DFT results

Formula, Method, Remark, Static relative permittivity
"a-HfAlZrLaOxNy (Hf:Al:Zr:La = 42:29:20:9, O:N = 95:5)", r²SCAN, a learned potential made the glass, 18.0
"a-Si–N–H (48 at.% Si, 23 at.% N and 29 at.% H, 2.464 g/cc)", r²SCAN, a learned potential made the glass, 10.9
"a-HfYZrOxNy (Hf:Y:Zr = 45:31:24, O:N = 50:50)", r²SCAN, a learned potential made the glass, 24.8
amorphous Ge34Te36Se30, r²SCAN, a learned potential made the glass, 17.5
a-As26Ge27S12Te35, r²SCAN, a learned potential made the glass, 17.2
a-Si0.5Y0.23P0.21Ba0.06O1.93, r²SCAN, a learned potential made the glass, 7.17
a-Ge0.53Ti0.22Al0.06Te0.19O1.97, r²SCAN, a learned potential made the glass, 11.7
a-Si0.51P0.23Al0.21B0.05O1.985, r²SCAN, a learned potential made the glass, 4.21
amorphous Al75B25 oxynitride with 16% N, r²SCAN, a learned potential made the glass, 7.77
a-In0.66Zn0.34O1.33, r²SCAN, a learned potential made the glass, 15.5
a-Si0.34Ge0.29Al0.28P0.09O1.905, r²SCAN, a learned potential made the glass, 5.06
a-Zr0.54Al0.21Nb0.16Si0.09O1.975, r²SCAN, a learned potential made the glass, 19.6
"a-SiBOxNy (Si:B = 56:44, O:N = 89:11)", r²SCAN, a learned potential made the glass, 3.76
a-Sn0.64Al0.17Zn0.13Hf0.06O1.785, r²SCAN, a learned potential made the glass, 15.4
a-Zn0.7Ga0.3O1.15, r²SCAN, a learned potential made the glass, 12.3
amorphous Zn70In17Mg13 oxide, r²SCAN, a learned potential made the glass, 11.7